Computed values

Q: What does HSE06 give for AgInF4 (P21/c)?
A: The calculated band gap is 2.66 eV.